Simulation summary

hybrid DFT (HSE06) gives a C vacancy with added 4 H near the interface of nitrided SiO2 on the polar faces of 4H-SiC (3.8 Å into the 4H-SiC from interface 1, the Si face, (0001), of 4H-SiC against nitrided SiO2) (remark: one site in one model; one charge is only metastable; this method missed its lab check) a transition level above valence band of 4H-SiC (+1/0) of -0.20 eV.